Task: estimate the LDA result for rhombohedral Li₂TaOsO₆ (R3) (biaxially strained by +2.4% in the (0001) plane).
Answer: average DOS within approximately ±0.2 eV of the Fermi level 0.552 states/eV per atom, degree of spin polarisation around EF 30.58 % and highest spin moment of any atom 0.882 μ_B